Calculated properties

formula & system & method & remark & energy relative to 0.5 rutile TiO2 + 0.25 corundum Al2O3 [meV per formula unit] \\
\hline
rutile TiO$_2$ with 4 Ti replaced by Al and 2 oxygen vacancies in a supercell of 8 formula units & most stable configuration found, fully relaxed cell & LDA & not checked against measurements; the rutile cell is probably only metastable & 423.4 \\